crystal, space group, system, theory, result
CaCu5-type SrPt5, -, under biaxial strain of +2.4% in the (10-10) plane, TASK, N(E) within ~0.2 eV of EF 0.568 states/eV per atom
NbTi3Ge2, I4mm, -, PBEsol, N(E) within ~0.2 eV of EF 0.759 states/eV per atom; Hill-averaged shear modulus GH 63.54 GPa; Young's modulus (Voigt–Reuss–Hill average) 167.4 GPa; stiffness matrix element C11 201.3 GPa; stiffness matrix element C12 146.9 GPa; stiffness matrix element C13 92.29 GPa
SrMgSi (strontium magnesium silicide), "P42/mmc, tetragonal", -, LDA, N(E) within ~0.2 eV of EF 0.252 states/eV per atom
Hf-Ti-Au compound HfTiAu2, "P4mm, tetragonal", under biaxial strain of -0.75% in the (001) plane, r2SCAN+D3(BJ)-ATM, N(E) within ~0.2 eV of EF 0.483 states/eV per atom; mean magnitude of the group velocity on the Fermi surface 4.652 10⁵ m/s; total energy per atom referenced to zero strain 1.233 meV/atom; ⟨σ∥⟩ (tension positive) -1.505 GPa